Calculated properties

When a-(HfO₂)₀.₅₈₂(ZrO₂)₀.₃₆(Ta₂O₅)₀.₀₅₈ is calculated with r²SCAN (remark: a learned potential made the glass), the static dielectric constant is 19.6.
We ran r²SCAN on a-(Ga₂O₃)₀.₂₀₅(ZnO)₀.₃₉₇(In₂O₃)₀.₁₆₄(SiO₂)₀.₂₃₃ (remark: a learned potential made the glass) and found that its static dielectric constant is 11.0.
When amorphous Si63Y37 oxide is calculated with r²SCAN (remark: a learned potential made the glass), the static dielectric constant is 8.43.
We ran r²SCAN on a-Si₀.₆₇Ca₀.₃₃O₁.₂₅₆N₀.₂₇₆ (remark: a learned potential made the glass) and found that its static dielectric constant is 7.98.
When a-(Al₂O₃)₀.₆₅₈(La₂O₃)₀.₁₄₄(TiO₂)₀.₁₉₈ is calculated with r²SCAN (remark: a learned potential made the glass), the static dielectric constant is 13.4.
We ran r²SCAN on a-Al₀.₈₇Zr₀.₁₃O₀.₇₆₆N₀.₅₃₂ (remark: a learned potential made the glass) and found that its static dielectric constant is 11.3.
When amorphous Al50Ti50 oxide is calculated with r²SCAN (remark: a learned potential made the glass), the static dielectric constant is 18.1.
We ran r²SCAN on a-ZrO₂–HfO₂–TeO₂ (88 mol% ZrO₂, 5 mol% HfO₂, 7 mol% TeO₂) (remark: a learned potential made the glass) and found that its static dielectric constant is 24.2.
When a-(La₂O₃)₀.₅₅(HfO₂)₀.₄₅ is calculated with r²SCAN (remark: a learned potential made the glass), the static dielectric constant is 23.7.
When amorphous Zr58Ta25Nb17 oxide is calculated with r²SCAN (remark: a learned potential made the glass), the static dielectric constant is 23.8.
When amorphous 42.9La2O3·57.1TiO2 is calculated with r²SCAN (remark: a learned potential made the glass), the static dielectric constant is 24.7.
We ran r²SCAN on a-Si₀.₅₄Al₀.₄₆O₁.₄₉₃N₀.₁₈₅ (remark: a learned potential made the glass) and found that its static dielectric constant is 6.16.